Computed values

## orthorhombic W3TaSi8 (space group Fmmm, #69), Bi-for-Si substitution (Bi_Si) (next to 5 Si, 1 Ta and 4 W), 1 out of 16
PBE results
substitution energy: 3.81 eV

## (001)-oriented rutile hafnium dioxide surface (space group P42/mnm, #136), 4.8-Å-thick slab
HSE06@PBE results
electron affinity: 1.85 eV
experiment: HfO2 (phase not stated): electron affinity 2.5 eV

## tetragonal Al2CoRu (space group P4/mmm, #123)
LDA results
remark: doubtful: it includes the strain energy of another functional's geometry
energy of formation: -0.62 eV/atom

## trigonal WVSi2C4 (space group P3m1, #156)
WC results
density of states within about 0.4 eV of the Fermi level: 0.461 states/eV per atom

## monoclinic Bi4SSe5 (space group C2/m, #12)
LDA results
volume: 26.8 Å³/atom

## In (space group I4/mmm), (001) surface, 15.7 Å film
PET-OMat-S (machine-learned potential) results
surface energy: 0.36 J/m2
experiment: In (I4/mmm): mean surface energy 0.674 J/m² (high temperature, near melting point)

## AlTaO4 (space group C2/m), (100) surface, 11.6 Å film
HSE06@PBE results
theoretical band gap: 5.88 eV

## (100)-oriented orthorhombic CdZn2S3 surface (space group Cmc21, #36), 5.9-Å-thick slab
SevenNet-l3i5 (machine-learned potential) results
surface energy: 0.38 J/m2

## Mo3WS4Se4 (space group R3m), sheet, 2 layers
r2SCAN results
remark: doubtful
ionization energy: 4.67 eV

## (11-20)-oriented hexagonal tungsten monocarbide surface, 8.8-Å-thick slab
PW91 results
work function: 4.71 eV
experiment: WC (P-6m2): work function 4.3 eV

## (11-20)-oriented trigonal Al2InScN4 surface (space group P3m1, #156), 5.0-Å-thick slab
LDA results
ionization energy: 5.04 eV

## MgCuO3 (space group R-3), neutral Mg vacancy, 40-atom cell
r2SCAN results
mean outward shift of the defect site's first shell of neighbours: 0.050 Å
largest shift of a host atom: 0.189 Å